{"compound": "4H-SiC", "system": "O at an interstitial site, net spin 1 μB at charge -1 and 0 μB at charge -2, in a metastable form at charge -1", "method": "HISS", "remark": "one charge is never the lowest (negative U); such values missed their lab check", "0 K emission peak width (FWHM) for capture of a VBM hole by the -2 charge state [eV]": 0.28}
{"compound": "β-Si3N4", "space_group": "P63/m", "system": "Si on N's site next to a vacancy of N, on the N site with 3 Si neighbours at a mean 1.73 Å and the N site with 3 Si neighbours at a mean 1.74 Å, net spin 0 μB at charge 0 and 1 μB at charge -1, in a metastable form at charge -1", "method": "HISS", "remark": "one charge is never the lowest (negative U); such values missed their lab check", "PL band width W(0 K) for electron capture by the 0 state [eV]": 0.53, "0 K emission peak width (FWHM) for capture of a VBM hole by the -1 charge state [eV]": 0.54}
{"compound": "monoclinic HfO2", "system": "Pb-for-Hf substitution, net spin 0 μB at charge 0 and 1 μB at charge -1", "method": "r²SCAN", "remark": "one charge is never the lowest (negative U); the host also self-traps holes; such values missed their lab check", "0 K emission peak width (FWHM) for capture of a VBM hole by the -1 charge state [eV]": 0.55}
{"compound": "diamond cubic Si", "space_group": "Fd-3m, no. 227", "system": "complex of Ni at an interstitial site and substitutional S, net spin 0 μB at charge 0 and 1 μB at charge -1, in a metastable form at charge 0", "method": "HISS", "remark": "it has rearranged away from the named sites; such values missed their lab check", "PL band width W(0 K) for electron capture by the 0 state [eV]": 0.13, "0 K emission peak width (FWHM) for capture of a VBM hole by the -1 charge state [eV]": 0.13}
{"compound": "wurtzite GaN", "system": "Zn-for-Ga substitution, net spin 1 μB at charge 0 and 0 μB at charge -1", "method": "r²SCAN", "remark": "depends on the cell's size; such values missed their lab check", "PL band width W(0 K) for electron capture by the 0 state [eV]": 0.29}